diffusion of the pair of substitutional P and a vacancy on Al sites along the Σ3 (112)[1-10] symmetric tilt grain boundary in L12 Al3Sc by RPBE (remark: not checked against measurements) => segregation energy from the same defect in bulk Al3Sc (negative if bound) -1.29 eV